Computed values

With r2SCAN, we obtain for Dy11In6Si4 (I4/mmm) a 5d-projected electron count per Dy site in the occupied bands of 2.0, a Dy 5d-band center vs. EF (occupied states) of -1.82 eV, a 5s-projected electron count per In site in the occupied bands of 1.1, an In 5s-band center vs. EF (occupied states) of -5.54 eV, a 5p-projected electron count per In site in the occupied bands of 2.3 and an In 5p-band center vs. EF (occupied states) of -1.95 eV.